{"formula": "missing O atom with H added, near the boundary of amorphous SiO₂ on amorphous InGaZnO₄ (model 2)", "case": "3.4 Å into the a-InGaZnO₄ from interface 2", "xc": "HISS", "remark": "one site in one model; a metastable level in HSE06; the passivant doesn't stay bonded at the defect; includes a wider rearrangement of the stack; the same calculation in HSE06 missed its lab check", "E_t − E_v (+2/+1), a-InGaZnO₄ [eV]": 2.31}
{"formula": "Al_Ga with added F near the a-Al₂O₃/a-InGaZnO₄ interface", "case": "2.2 Å into the a-InGaZnO₄ from interface 1", "xc": "HISS", "remark": "one site in one model; a metastable level in HSE06; the same calculation in HSE06 missed its lab check", "E_t − E_v (+1/0), a-InGaZnO₄ [eV]": 2.00}
{"formula": "O vacancy decorated with 2 H atoms near the amorphous HfO₂/amorphous InGaZnO₄ interface", "case": "2.4 Å into the a-InGaZnO₄ from interface 1", "xc": "TASK", "remark": "one site in one model; the glass itself may hold the carrier; includes a wider rearrangement of the stack; the same calculation in HSE06 missed its lab check", "E_t − E_v (+2/0), a-InGaZnO₄ [eV]": 2.44}